DFT results

| Compound | System | Method | Remark | Result |
|---|---|---|---|---|
| clean TiN(100) | surface Ti atom (bonded to H and 5 N; 0.1 Å above the adsorbate-free surface's top heavy atom) beside reacted HBr (split into Br (on Ti) and H (on Ti)), surface coverage 0.86 nm⁻² | r2SCAN ΔSCF on r2SCAN+rVV10 geometries | its lab check passed, but had no case like this; other products may be lower | Ti 2p3/2 CLS relative to the substrate component 0.29 eV; Ti 2p3/2 CLS in the initial-state approximation, relative to the substrate peak 0.21 eV; ΔBE_final(Ti 2p3/2) vs. substrate peak 0.08 eV |
| clean C54-TiSi2(001) slab | surface Ti atom (bonded to H and 8 Si; level with the adsorbate-free surface's top heavy atom) beside intact adsorbed SiH2Cl2, surface coverage 0.64 nm⁻² | RPBE ΔSCF on r2SCAN+rVV10 geometries | its lab check passed, but had no case like this; the thin slab distorts; the surface is metastable, as it has a lower form; at best metastable, as a reacted form is lower | Ti 2p3/2 CLS relative to the substrate component 0.51 eV |
| hydroxylated anatase TiO2(001) slab with 4.7 terminally bound OH per nm² of surface | Ti atom (in Cl2HOTi; bonded to O and 2 Cl, and to 2 O of the surface) of the adsorbed product of the step O-TiCl3* + H2O → O-TiCl2(OH)* + HCl (earlier: TiCl4 binds at O-H and loses Cl as HCl), surface coverage 0.78 nm⁻² | r2SCAN ΔSCF on r2SCAN+rVV10 geometries | its lab check passed, but had no case like this; the real surface's full reconstruction is left out; the product may have lower forms; less sure, as electrons probably drifted into a level that the hole pulls down; less sure for a transition metal in a compound | Ti 2p3/2 CLS relative to the substrate component -0.01 eV; ΔBE_final(Ti 2p3/2) vs. substrate peak 0.37 eV |